[PBEsol] Si: silicon with 4 C added, structure eb903f: energy from the start = 0.54 eV
[PBEsol] HfO2: the (−111) surface of monoclinic HfO2 with 1 N, 1 O and 2 H added, structure ec4c46: energy from the start = -0.10 eV
[PBEsol] Ge: germanium with 1 B and 1 N added, and 3 Ge removed, in charge state −1, structure b357fc: energy from the start = 0.85 eV